PtTcO₄ (space group #109) by r2SCAN -> formation energy -1.14 eV per atom
LiGaH4 (space group Pnma) by r2SCAN -> volume 13.9 Å³ per atom
MgBe₂H₆ (space group #4) by HSE06 -> calculated least direct gap 6.03 eV
Sc₂WN₄ (space group #55) by r2SCAN -> volume 11.1 Å³ per atom